Relaxed structures from a DFT study of these cases:
- solid Cr(thd)3; molecular crystal, hypothetical packing copied from the Sc analogue, an ordered model of a disordered crystal
- gaseous Cr(thd)3; hypothetical packing copied from the Sc analogue, an ordered model of a disordered crystal

They can include metastable forms, forms that only their symmetry keeps from distorting, and reference structures, such as a clean host or a free molecule. Many lattices were held, and may come from another functional.

A free molecule (33 C, 1 Cr, 57 H and 6 O atoms, net moment 3 μB), relaxed in rev-vdW-DF2:
97
pbc="F F F"
H -4.204 -0.234 -1.485
H 2.016 3.197 2.377
H 2.398 -3.247 -0.978
H -3.726 3.453 -0.797
H -3.386 4.249 -2.358
H -2.038 3.709 -1.312
H -2.429 2.915 -4.303
H -2.078 1.174 -4.115
H -1.073 2.377 -3.264
H -5.192 1.743 -2.036
H -4.517 0.83 -3.418
H -4.804 2.578 -3.557
H -4.325 -3.145 2.116
H -4.314 -1.36 2.101
H -2.78 -2.253 2.269
H -3.378 -4.454 0.158
H -1.83 -3.563 0.289
H -2.712 -3.602 -1.263
H -5.543 -3.2 -0.07
H -4.927 -2.353 -1.506
H -5.588 -1.423 -0.129
H -1.66 3.838 2.993
H -2.067 3.133 4.581
H -2.313 2.181 3.086
H 0.71 4.325 3.864
H 0.24 3.601 5.418
H 1.684 3.004 4.572
H -0.652 1.257 5.559
H 0.751 0.623 4.656
H -0.901 0.296 4.069
H 3.704 3.985 -1.863
H 2.093 4.366 -1.196
H 2.343 2.844 -2.091
H 5.103 2.118 -0.861
H 3.748 0.967 -1.071
H 4.499 1.183 0.534
H 4.754 4.268 0.391
H 4.175 3.371 1.812
H 3.181 4.682 1.11
H -0.382 -3.035 -4.649
H -0.704 -3.572 -2.978
H -1.057 -1.887 -3.452
H 2.004 -3.802 -4.458
H 1.716 -4.37 -2.799
H 3.06 -3.241 -3.142
H 1.533 -1.443 -5.144
H 2.552 -0.815 -3.819
H 0.859 -0.274 -3.966
H 2.19 -3.598 3.626
H 0.924 -3.891 2.402
H 1.039 -2.296 3.192
H 4.132 -2.041 3.12
H 2.994 -0.736 2.662
H 4.269 -1.254 1.524
H 3.977 -4.295 2.02
H 4.135 -3.551 0.413
H 2.761 -4.639 0.769
O -1.322 1.336 -0.963
O -1.6 -1.051 0.408
O -0.503 1.136 1.708
O 1.371 1.361 -0.314
O 0.24 -0.796 -1.588
O 1.07 -0.978 1.054
C -3.215 -0.104 -1.059
C 1.453 2.49 1.778
C 1.772 -2.399 -0.722
C -2.495 1.051 -1.409
C -2.755 -1.078 -0.157
C 0.265 1.967 2.318
C 1.933 2.19 0.491
C 1.024 -1.802 -1.752
C 1.762 -1.969 0.616
C -3.048 3.462 -1.666
C -2.096 2.143 -3.591
C -4.473 1.784 -2.869
C -3.764 -2.258 1.78
C -2.83 -3.555 -0.168
C -4.993 -2.307 -0.407
C -1.657 2.908 3.584
C 0.659 3.379 4.424
C -0.261 1.047 4.551
C 2.809 3.551 -1.391
C 4.198 1.703 -0.39
C 3.857 3.845 0.871
C -0.359 -2.725 -3.593
C 2.02 -3.498 -3.399
C 1.532 -1.134 -4.086
C 1.625 -3.139 2.799
C 3.556 -1.604 2.289
C 3.41 -3.853 1.186
C -3.055 2.097 -2.382
C -3.608 -2.289 0.246
C -0.228 2.347 3.72
C 3.201 2.839 -0.081
C 1.074 -2.31 -3.199
C 2.598 -2.661 1.702
Cr -0.134 0.182 0.055

A free molecule (33 C, 1 Cr, 57 H and 6 O atoms, net moment 1 μB), relaxed in rev-vdW-DF2:
97
pbc="F F F"
H -4.235 -0.314 -1.513
H 2.155 3.031 2.409
H 2.434 -3.105 -0.95
H -3.869 3.401 -0.916
H -3.517 4.173 -2.486
H -2.178 3.694 -1.401
H -2.483 2.827 -4.381
H -2.091 1.1 -4.15
H -1.135 2.345 -3.303
H -5.26 1.625 -2.145
H -4.529 0.698 -3.488
H -4.863 2.432 -3.679
H -4.276 -3.147 2.174
H -4.34 -1.364 2.119
H -2.77 -2.19 2.315
H -3.266 -4.46 0.251
H -1.756 -3.504 0.372
H -2.623 -3.613 -1.184
H -5.481 -3.294 -0.015
H -4.886 -2.462 -1.469
H -5.591 -1.523 -0.121
H -1.441 3.967 3.089
H -1.92 3.214 4.636
H -2.25 2.377 3.089
H 0.958 4.176 3.982
H 0.426 3.408 5.494
H 1.806 2.73 4.603
H -0.7 1.161 5.504
H 0.646 0.449 4.571
H -1.024 0.31 3.961
H 3.743 3.987 -1.829
H 2.203 4.436 -1.045
H 2.283 2.979 -2.072
H 5.028 1.942 -1.065
H 3.575 0.917 -1.28
H 4.427 0.945 0.288
H 4.924 3.989 0.387
H 4.327 3.032 1.761
H 3.425 4.474 1.21
H -0.304 -2.944 -4.672
H -0.623 -3.527 -3.016
H -1.041 -1.85 -3.461
H 2.114 -3.617 -4.457
H 1.826 -4.225 -2.812
H 3.125 -3.034 -3.116
H 1.546 -1.266 -5.113
H 2.527 -0.624 -3.765
H 0.815 -0.147 -3.92
H 2.024 -3.559 3.623
H 0.842 -3.851 2.316
H 0.864 -2.277 3.156
H 3.936 -1.935 3.288
H 2.804 -0.643 2.779
H 4.165 -1.109 1.723
H 3.934 -4.151 2.101
H 4.143 -3.363 0.521
H 2.792 -4.504 0.785
O -1.404 1.343 -0.984
O -1.625 -0.981 0.433
O -0.535 1.24 1.648
O 1.291 1.406 -0.355
O 0.177 -0.744 -1.559
O 1.002 -0.877 1.056
C -3.256 -0.144 -1.079
C 1.53 2.402 1.786
C 1.777 -2.279 -0.701
C -2.56 1.022 -1.45
C -2.779 -1.071 -0.142
C 0.302 1.959 2.31
C 1.948 2.147 0.471
C 1.017 -1.708 -1.735
C 1.722 -1.862 0.64
C -3.173 3.411 -1.77
C -2.145 2.079 -3.646
C -4.525 1.666 -2.964
C -3.75 -2.246 1.821
C -2.752 -3.547 -0.092
C -4.962 -2.391 -0.372
C -1.53 3.008 3.626
C 0.82 3.207 4.486
C -0.321 0.972 4.487
C 2.838 3.587 -1.344
C 4.119 1.56 -0.574
C 4.014 3.606 0.874
C -0.306 -2.654 -3.609
C 2.101 -3.331 -3.394
C 1.522 -0.979 -4.049
C 1.496 -3.092 2.776
C 3.409 -1.491 2.428
C 3.393 -3.707 1.251
C -3.126 2.031 -2.455
C -3.583 -2.303 0.289
C -0.161 2.307 3.729
C 3.234 2.738 -0.118
C 1.102 -2.188 -3.188
C 2.518 -2.554 1.753
Cr -0.199 0.239 0.04

The crystal (CrC33H57O6, net moment 12 μB), relaxed in rev-vdW-DF2 with the lattice free:
{"group": "C2/c", "cell": {"a": 20.043, "b": 17.214, "c": 22.698, "beta": 114.01}, "sites": [["C", "4e", 0, 0.1498, 0.75], ["C", "4e", 0, 0.3494, 0.25], ["C", "8f", 0.0039, 0.0952, 0.3895], ["C", "8f", 0.0098, 0.4099, 0.8922], ["C", "8f", 0.0507, 0.1113, 0.7321], ["C", "8f", 0.0525, 0.388, 0.3033], ["C", "8f", 0.0529, 0.1246, 0.1659], ["C", "8f", 0.0555, 0.4445, 0.6506], ["C", "8f", 0.0632, 0.3798, 0.8733], ["C", "8f", 0.0662, 0.0582, 0.3896], ["C", "8f", 0.0995, 0.2118, 0.0992], ["C", "8f", 0.0997, 0.2558, 0.3561], ["C", "8f", 0.1015, 0.1321, 0.6496], ["C", "8f", 0.1027, 0.244, 0.7205], ["C", "8f", 0.1033, 0.4415, 0.5618], ["C", "8f", 0.1087, 0.1555, 0.7175], ["C", "8f", 0.1089, 0.3739, 0.4227], ["C", "8f", 0.1109, 0.3439, 0.3595], ["C", "8f", 0.1138, 0.2496, 0.9165], ["C", "8f", 0.1158, 0.4696, 0.6294], ["C", "8f", 0.1178, 0.4407, 0.1318], ["C", "8f", 0.1195, 0.1621, 0.1603], ["C", "8f", 0.12, 0.0573, 0.9547], ["C", "8f", 0.1248, 0.068, 0.5129], ["C", "8f", 0.1281, 0.0316, 0.4525], ["C", "8f", 0.1306, 0.3373, 0.9218], ["C", "8f", 0.1506, 0.3636, 0.9916], ["C", "8f", 0.1614, 0.2127, 0.2195], ["C", "8f", 0.1679, 0.0931, 0.1584], ["C", "8f", 0.1836, 0.1284, 0.768], ["C", "8f", 0.1855, 0.3639, 0.3584], ["C", "8f", 0.1891, 0.4375, 0.6781], ["C", "8f", 0.1956, 0.3528, 0.904], ["C", "8f", 0.2021, 0.0505, 0.4504], ["Cr", "4e", 0, 0.0429, 0.25], ["Cr", "4e", 0, 0.4577, 0.75], ["H", "4e", 0, 0.2129, 0.75], ["H", "4e", 0, 0.2863, 0.25], ["H", "8f", 0.0008, 0.1051, 0.4356], ["H", "8f", 0.0177, 0.4026, 0.9422], ["H", "8f", 0.0473, 0.2402, 0.3578], ["H", "8f", 0.0488, 0.1521, 0.6125], ["H", "8f", 0.0507, 0.2659, 0.684], ["H", "8f", 0.0541, 0.4672, 0.5239], ["H", "8f", 0.0563, 0.3597, 0.4248], ["H", "8f", 0.0606, 0.2583, 0.097], ["H", "8f", 0.0661, 0.4159, 0.0967], ["H", "8f", 0.067, 0.0729, 0.9558], ["H", "8f", 0.0684, 0.2363, 0.9305], ["H", "8f", 0.0757, 0.0499, 0.5197], ["H", "8f", 0.0758, 0.1773, 0.0546], ["H", "8f", 0.0984, 0.3777, 0.558], ["H", "8f", 0.0989, 0.2282, 0.867], ["H", "8f", 0.1014, 0.2294, 0.3126], ["H", "8f", 0.1047, 0.0687, 0.6455], ["H", "8f", 0.1076, 0.2648, 0.7679], ["H", "8f", 0.1089, 0.347, 0.0092], ["H", "8f", 0.1161, 0.4373, 0.4269], ["H", "8f", 0.1228, 0.0844, 0.9118], ["H", "8f", 0.1257, 0.132, 0.5112], ["H", "8f", 0.1264, 0.4199, 0.1802], ["H", "8f", 0.128, 0.2627, 0.2216], ["H", "8f", 0.1415, 0.0597, 0.1134], ["H", "8f", 0.1433, 0.2288, 0.3983], ["H", "8f", 0.1457, 0.1592, 0.6397], ["H", "8f", 0.1471, 0.271, 0.7108], ["H", "8f", 0.1494, 0.2396, 0.0998], ["H", "8f", 0.1503, 0.4584, 0.5512], ["H", "8f", 0.1527, 0.3461, 0.4642], ["H", "8f", 0.1583, 0.4269, 0.9967], ["H", "8f", 0.1624, 0.2175, 0.949], ["H", "8f", 0.1627, 0.4191, 0.12], ["H", "8f", 0.164, 0.0812, 0.9983], ["H", "8f", 0.1725, 0.0491, 0.5559], ["H", "8f", 0.1771, 0.1796, 0.2645], ["H", "8f", 0.178, 0.0537, 0.1994], ["H", "8f", 0.1839, 0.333, 0.8548], ["H", "8f", 0.1879, 0.0647, 0.768], ["H", "8f", 0.1886, 0.3431, 0.3136], ["H", "8f", 0.19, 0.3736, 0.6764], ["H", "8f", 0.1917, 0.1472, 0.817], ["H", "8f", 0.1946, 0.4271, 0.3617], ["H", "8f", 0.1987, 0.4552, 0.7274], ["H", "8f", 0.2022, 0.3356, 0.0236], ["H", "8f", 0.2059, 0.0243, 0.4077], ["H", "8f", 0.2082, 0.4154, 0.9064], ["H", "8f", 0.2098, 0.1138, 0.4485], ["H", "8f", 0.2112, 0.2351, 0.2161], ["H", "8f", 0.2209, 0.1147, 0.1613], ["H", "8f", 0.2278, 0.1534, 0.757], ["H", "8f", 0.2296, 0.3357, 0.3995], ["H", "8f", 0.2342, 0.4595, 0.6667], ["H", "8f", 0.2444, 0.3219, 0.9379], ["H", "8f", 0.2467, 0.0279, 0.4941], ["O", "8f", 0.054, 0.037, 0.727], ["O", "8f", 0.0553, 0.1191, 0.2233], ["O", "8f", 0.0574, 0.4624, 0.3098], ["O", "8f", 0.0588, 0.382, 0.8151], ["O", "8f", 0.0697, 0.4594, 0.7101], ["O", "8f", 0.0755, 0.0411, 0.3382]]}

A free molecule (33 C, 1 Cr, 57 H and 6 O atoms, net moment 3 μB), relaxed in rev-vdW-DF2:
97
pbc="F F F"
H -4.229 1.002 1.013
H 3.787 2.36 0.347
H 0.499 -3.749 -1.61
H -1.993 2.622 -2.464
H -3.521 3.514 -2.746
H -3.547 1.747 -2.492
H -5.142 3.871 -0.858
H -4.854 3.185 0.757
H -5.25 2.114 -0.619
H -1.433 4.186 -0.526
H -2.6 4.424 0.802
H -2.957 5.079 -0.82
H -3.132 -1.655 4.624
H -2.743 0.056 4.294
H -1.576 -1.22 3.853
H -3.64 -3.25 2.716
H -2.09 -2.821 1.927
H -3.623 -2.674 1.026
H -4.957 0.258 3.013
H -5.279 -1.459 3.34
H -5.312 -0.863 1.666
H 1.503 4.152 2.735
H 1.901 3.604 4.386
H 0.586 2.809 3.468
H 4.288 3.255 3.738
H 4.746 2.226 2.363
H 3.963 3.808 2.08
H 3.017 1.349 4.761
H 3.405 0.293 3.375
H 1.703 0.546 3.847
H 2.841 2.677 -4.17
H 2.099 3.529 -2.789
H 1.353 2.033 -3.412
H 3.978 0.433 -3.837
H 2.504 -0.222 -3.058
H 4.074 -0.302 -2.213
H 5.034 2.541 -2.97
H 5.167 1.837 -1.343
H 4.361 3.415 -1.576
H -0.215 -3.871 -3.745
H -1.367 -4.575 -2.573
H -1.929 -4.057 -4.178
H -2.066 -1.636 -4.808
H -0.361 -1.381 -4.347
H -1.635 -0.367 -3.62
H -3.713 -2.623 -3.146
H -3.278 -1.376 -1.936
H -3.173 -3.107 -1.515
H 2.81 -4.197 2.363
H 1.054 -4.07 2.07
H 1.994 -2.605 2.46
H 4.464 -3.238 0.692
H 3.646 -1.646 0.758
H 3.889 -2.464 -0.81
H 3.154 -5.31 0.147
H 2.572 -4.581 -1.366
H 1.409 -5.25 -0.184
O -1.227 1.713 -0.22
O -1.292 -0.485 1.453
O 0.902 1.226 1.545
O 1.235 0.88 -1.179
O -0.941 -0.779 -1.235
O 1.17 -1.269 0.496
C -3.166 0.855 0.861
C 2.815 1.881 0.289
C 0.362 -2.769 -1.166
C -2.487 1.764 0.032
C -2.541 -0.195 1.555
C 2.071 1.757 1.475
C 2.359 1.47 -0.975
C -0.664 -1.955 -1.675
C 1.216 -2.401 -0.112
C -3.055 2.685 -2.189
C -4.698 3.019 -0.32
C -2.503 4.233 -0.279
C -2.645 -0.972 3.91
C -3.153 -2.553 2.015
C -4.797 -0.764 2.635
C 1.581 3.268 3.387
C 3.979 2.923 2.734
C 2.685 1.033 3.76
C 2.31 2.536 -3.215
C 3.447 0.313 -2.879
C 4.508 2.414 -2.01
C -1.242 -3.808 -3.353
C -1.397 -1.381 -3.971
C -3.024 -2.373 -2.323
C 2.022 -3.565 1.924
C 3.659 -2.624 0.256
C 2.354 -4.694 -0.293
C -3.209 2.921 -0.671
C -3.308 -1.105 2.524
C 2.601 2.258 2.825
C 3.176 1.697 -2.254
C -1.568 -2.405 -2.831
C 2.304 -3.341 0.424
Cr -0.025 0.231 0.157
